Calculated properties

Within r2SCAN + SOC + Boltzmann transport with a constant relaxation time, Ti2Ni-type Mg$_{2}$Pd (r2SCAN-optimized geometry) (remark: the same calculation in r2SCAN missed its lab check on Hall coefficients for a constant mean free path) is found to have an ordinary weak-field Hall coefficient at 295 K (negative if electron-like) of -2.39 ×10⁻¹⁰ m³/C.